DFT results

- Cs2Tl3Bi in C2/c: r2SCAN mean Bader basin volume (Cs) 45.0 Å³, mean Bader basin volume (Tl) 43.0 Å³, mean Bader basin volume (Bi) 50.2 Å³